First-principles data

With r2SCAN on r2SCAN+rVV10 geometries, we obtain for a C atom (in C9H27N3Sn; bonded to H, 2 C and Sn) of reacted Sn(iPr)(NMe2)3 (turned into C9H27N3Sn (with H2 from the slab, on O)) on α-cristobalite SiO<sub>2</sub>(101) slab with single (Q3) silanols at a coverage of 4.9 nm⁻² (coverage = 0.61/nm2) (remark: other products may be lower) an atoms-in-molecules (AIM) charge on C in the ground state of -0.29 e, a Bader atomic charge q(C) in the core-hole final state, hole charge counted of -1.15 e and an increase in the adsorbate's Bader electron population with the core hole (an overestimate of the charge transfer) of 0.11.
With r2SCAN, we obtain for Y-doped m-HfO<sub>2</sub> (P21/c, 12.5% cation substitution, 3.12% of O sites vacant for charge compensation, dopants filling successive cation planes normal to the polar-phase c axis) (σ = 0, Hf<sub>28</sub>Y<sub>4</sub>O<sub>62</sub> supercell) (remark: not checked against measurements) a minimum pseudocubic lattice parameter of 5.144 Å, a b<sub>pc</sub> (a<sub>pc</sub> ≤ b<sub>pc</sub> ≤ c<sub>pc</sub>) of 5.198 Å and a largest pseudocubic lattice parameter of 5.305 Å.
Calculations on vacancy-assisted diffusion of substitutional Zn on Cu sites in Cu (Fm-3m, no. 225) (path: the lowest for long-range travel) with PBEsol (remark: a rival form or path lies close; this method missed its lab check) yield an activation energy for migration under hydrostatic strain, volume change -1.5% of 0.844 eV, an activation energy for migration under hydrostatic strain, volume change +1.5% of 0.795 eV, a migration energy at -2% biaxial strain in the (111) plane for the most favorable orientation of 0.859 eV, a migration energy at +2% biaxial strain in the (111) plane for the most favorable orientation of 0.762 eV, an activation energy for migration in the most favorable orientation, uniaxially stressed along [100] to -1% strain of 0.791 eV and an activation energy for migration in the most favorable orientation, uniaxially stressed along [100] to +1% strain of 0.763 eV.
Calculations on RuCl₃ adspecies on the Al termination of RuAl(100) with rev-vdW-DF2 (remark: a bond is so stretched that an adsorbate may be little more than its pieces; some starts fell apart, so it may be short-lived) yield a ZPE change on adsorption of 0.02 eV, a q<sub>Bader</sub>(ads) of -2.99 e, a work function change upon adsorption at one adsorbate per 1.07 nm² of 1.27 eV and a wavenumber of the stiffest harmonic adsorbate mode of 299 cm-1.
Calculations on an In atom (bonded to 5 O and 1 H; to 6 O without the defect; 1.92 Å from the defect) at an O vacancy holding one H (charge -1; as H on metal; the missing O was bonded to 3 In; nearest metals In at 1.8 Å, In at 1.9 Å, In at 2.2 Å, In at 3.5 Å and In at 3.5 Å) in In<sub>2</sub>O<sub>3</sub> in the amorphous state with LAK on r2SCAN geometries (remark: such values missed their lab check, which had only other elements; a learned potential made the glass; it may ionize in a larger cell; metals trap two of the electrons, and in HSE06 such forms are almost never as stable as charge +1) yield a ¹¹⁵In NMR quadrupolar coupling parameter C_Q of -145 MHz.
With r2SCAN+rVV10, we obtain for phenol adsorbed on bare (110) face of tungsten (cell footprint 1.13 nm²) a shortest distance from the molecule's C to the surface's W of 2.18 Å, a shortest distance from the molecule's O to the surface's W of 2.35 Å, a max. intramolecular C-C elongation (adsorbed vs. gas phase) of 6 % and a Bader charge of the adsorbate of -1.19 e.
With scalar-relativistic r2SCAN, we obtain for the Sb–Sb pair (neutral atoms, isolated) (lowest state identified, spin-unrestricted SCF) a N<sub>α</sub> − N<sub>β</sub> at R = 0.35 Å of 0.00, a N<sub>α</sub> − N<sub>β</sub> at R = 0.4 Å of 0.00, a N<sub>α</sub> − N<sub>β</sub> at R = 0.45 Å of 0.00, a N<sub>α</sub> − N<sub>β</sub> at R = 0.5 Å of 0.00, a N<sub>α</sub> − N<sub>β</sub> at R = 0.6 Å of 4 and a N<sub>α</sub> − N<sub>β</sub> at R = 0.7 Å of 4.
With r2SCAN, we obtain for tetragonal (P42/nmc) HfO2 with In on 6.25% of the cation sites and compensating vacancies on 1.56% of the O sites (clamped to the polar phase's (001) plane at -2% biaxial strain, in its own lowest orientation, one quasi-random Hf30In2O63 cell) (remark: not checked against measurements; the tetragonal cell is distorted, and is tetragonal only on average) a minimum pseudocubic lattice parameter of 4.939 Å, a b<sub>pc</sub> (a<sub>pc</sub> ≤ b<sub>pc</sub> ≤ c<sub>pc</sub>) of 5.143 Å and a largest pseudocubic lattice parameter of 5.147 Å.
Calculations on the gas-phase reaction ZnCl(NHtBu) → ZnCl + NHtBu with CCSD(T)//PBE0-D3(BJ) (remark: not checked against measurements) yield a BDE_298 of 339.7 kJ/mol.
Calculations on the 180° DW on (10-10) in wurtzite-type Al<sub>0.667</sub>Gd<sub>0.333</sub>N (inversion domain boundary of zigzag IDB* type, one randomly generated alloy arrangement with 216 sites) with r2SCAN+rVV10 (remark: not checked against measurements; the walls aren't all flat) yield a domain-wall energy of 108 mJ/m² and an average Peierls-type barrier for one-step motion of a flat domain wall of 380 mJ/m².
Calculations on the reaction [C4H11O3P]* + Ru(tmm)(CO)3 → [C4H11O3P]Ru(tmm)(CO)2* + CO (Ru(tmm)(CO)3 = tricarbonyl(trimethylenemethane)ruthenium) at a full inhibitor layer of butylphosphonic acid (bound by BuPO3H2 → PC4H10O3* + ½ H2; 5.7 per nm²) on bare (0001) face of ruthenium (supercell area 1.57 nm², p<sub>gas</sub> = 10 Pa) with transition-state theory on r2SCAN+rVV10 (remark: not checked against measurements; from a constrained structure, not a true saddle; the final products' energy is unknown; the reference layer relaxed to a lower form; with estimated vibrations) yield a common logarithm of the net per-site reaction rate in s⁻¹ at 150 °C, competition from other reactions ignored of -74.4, a common logarithm of the net per-site reaction rate in s⁻¹ at 250 °C, competition from other reactions ignored of -60.4 and a common logarithm of the net per-site reaction rate in s⁻¹ at 350 °C, competition from other reactions ignored of -50.9.
With transition-state theory on rev-vdW-DF2//r2SCAN+rVV10, we obtain for the reaction Ru(dmbd)(CO)2* + H2 → RuH(CO)2(dmbd·H)* on amorphous Si3N4 with 4.3 NH2 and 4.3 NH per nm², carrying the product of Ru(dmbd)(CO)3 → Ru(dmbd)(CO)2* + CO (supercell area 1.16 nm², p<sub>gas</sub> = 10 Pa) (remark: not checked against measurements; a higher saddle may lie on the way; its edge-sharing tetrahedra may be unusually reactive; one patch of a glass that a learned potential made; the slab has a lower form) a log10 k<sub>fwd</sub> (k<sub>fwd</sub> in s⁻¹, adsorbed reactant) at 250 °C of 1.3.
With r2SCAN+rVV10 on rescaled PBEsol geometries, we obtain for adsorbed atomic S on the (111) surface of Ag (Fm-3m) (unreconstructed, with the B step (close-packed, with a triangular microfacet), on the vicinal (332) surface with terraces 13.2 Å wide, one S per 8.6 Å of step, with S at the step, bonded to 1 Ag of the step's foot, 2 Ag of the step's edge and 2 Ag of the terrace) (remark: not checked against measurements) a ΔE vs. lowest-energy terrace site of -0.26 eV.
With ωB97M-V//r2SCAN+rVV10, we obtain for the etch reaction ZnF2(s) + CO(g) → ZnF2(CO)(g) of crystalline ZnF<sub>2</sub> (P42/mnm) (remark: only r2SCAN+rVV10 has a lab check's verdict) a ΔE<sub>overall</sub> per atom removed of 2.51 eV.
Calculations on the Va<sub>Ti</sub> defect in α-Ti (in the lowest-energy configuration along its migration path) with RPBE (remark: the same calculation in PBEsol missed its lab check) yield a relaxation volume of -6.5 Å³.
With HSE06 on r2SCAN geometries, we obtain for an O atom (neighbours Ga at 1.86 Å (which has 3 O), Zn at 1.92 Å (4 O), Zn at 2.01 Å (5 O), Zn at 2.07 Å (4 O); 2.94 Å from the defect) at an O vacancy (charge +1; the missing O was bonded to 1 Ga and 2 Zn; nearest metals Ga at 1.9 Å, Zn at 2.2 Å, Zn at 2.3 Å, Zn at 3.3 Å and Zn at 3.4 Å) in amorphous gallium zinc oxide with an atomic Ga:Zn ratio of 1:2 (remark: not checked against measurements; a learned potential made the glass; this form is never the stable one in HSE06) an isotropic component of the ¹⁷O hyperfine tensor of -55.3 MHz, a smallest-magnitude principal value of the ¹⁷O hyperfine tensor of -46.3 MHz, an intermediate-magnitude principal component of the oxygen-17 hyperfine interaction of -46.8 MHz and a principal value of A(¹⁷O) with the largest magnitude of -72.9 MHz.